When a surface O atom (bonded to 2 Si, and to Ru of the adsorbate; 2.1 Å below the adsorbate-free surface's top heavy atom) beside the adsorbed product of the step O-Ru(C5H5)* + H2 → O-RuH* + CpH (earlier: RuCp2 binds at O-H and loses Cp as CpH) on OH-terminated α-cristobalite SiO2(101) bearing 4.9 single Si–OH groups per square nanometer (areal coverage of 0.61 per square nanometer) is calculated with r2SCAN+rVV10 (remark: the product may have lower forms), the shortest O-Si bond distance is 1.62 angstrom, the length of the longest oxygen–silicon bond is 1.66 angstrom and the surface–adsorbate O–Ru bond length is 2.37 angstrom.